First-principles data

* BiNaO$_{6}$Ti$_{2}$ (space group C2/m): MACE-MPA-0 (machine-learned potential) E$_{f}$ -2.57 eV atom⁻¹
* Br$_{2}$ClHf (space group Amm2): rev-vdW-DF2 E$_{f}$ -1.67 eV atom⁻¹
* HfO$_{2}$ (space group Pca2$_{1}$): MACE-MPA-0+D3(BJ) (machine-learned potential) E$_{f}$ -3.79 eV atom⁻¹ [experiment: HfO2 (phase not stated): formation enthalpy = -1110 kJ/mol]
* Bi$_{5}$S$_{5}$Si (space group C2/m): TM (remark: doubtful: it includes the strain energy of another functional's geometry) E$_{f}$ -0.20 eV atom⁻¹
* Ge$_{2}$Ir$_{2}$Y (space group P4/nmm): r2SCAN+rVV10 E$_{f}$ -0.84 eV atom⁻¹
* HfIn2F8 (space group C2/m): PBEsol E$_{f}$ -2.91 eV atom⁻¹
* Be$_{2}$Hg$_{3}$Se$_{2}$Te$_{3}$ (space group R3m): SCAN (remark: doubtful: it includes the strain energy of another functional's geometry) E$_{f}$ -0.21 eV atom⁻¹
* MgS$_{2}$Sc (space group R-3m): mBEEF E$_{f}$ -1.71 eV atom⁻¹
* MnNi$_{2}$Pt$_{2}$Ru (space group P2/m): r²SCAN (remark: doubtful: it includes the strain energy of another functional's geometry) E$_{f}$ -0.10 eV atom⁻¹
* Ba$_{3}$Pb$_{2}$Si$_{2}$ (space group Immm): r²SCAN E$_{f}$ -0.54 eV atom⁻¹
* Nb2Pt (space group P4/nmm): r²SCAN E$_{f}$ -0.43 eV atom⁻¹
* BaLa$_{2}$O$_{6}$Pb (space group R-3): HSE06 E$_{f}$ -2.56 eV atom⁻¹
* monoclinic SiSbTe₃ (space group Cm), Cm ordering, 63% unlike pairs: r2SCAN+rVV10 E$_{f}$ 0.00 eV atom⁻¹
* VCrMnGe (space group F-43m): SCAN (remark: doubtful) E$_{f}$ -0.29 eV atom⁻¹
* Pb$_{4}$SeTe$_{4}$Zn (space group Cm): PBEsol E$_{f}$ -0.33 eV atom⁻¹
* ZrMo2Se4Te2 (space group P3m1): SevenNet-l3i5 (machine-learned potential) (remark: doubtful: it includes the strain energy of another functional's geometry) E$_{f}$ -0.58 eV atom⁻¹
* BiGaLaSb (space group C222$_{1}$): WC (remark: doubtful: it includes the strain energy of another functional's geometry) E$_{f}$ -0.65 eV atom⁻¹
* NaCd2InS4 (space group I-42m): r²SCAN E$_{f}$ -0.93 eV atom⁻¹
* Mg6SSe4Te (space group P3m1): MACE-MPA-0 (machine-learned potential) E$_{f}$ -1.21 eV atom⁻¹
* molybdenum rhenium tin sulfide Mo₂ReSnS₈ (space group Amm2, no. 38): r2SCAN+D3(BJ) E$_{f}$ -0.59 eV atom⁻¹
* C$_{2}$H$_{6}$Zn (space group P2$_{1}$/c): vdW-DF3-opt2 E$_{f}$ -0.04 eV atom⁻¹
* SSnU (space group P4/nmm): HSE06 (remark: doubtful: the cells may be in different spin or electronic states, so their differences needn't come from the stated change) E$_{f}$ -1.31 eV atom⁻¹
* CaZn (space group Cmcm): TPSS (remark: doubtful: it includes the strain energy of another functional's geometry) E$_{f}$ -0.20 eV atom⁻¹
* Al$_{3}$S$_{4}$ (space group C2/m): PET-OMat-S (machine-learned potential) E$_{f}$ -0.91 eV atom⁻¹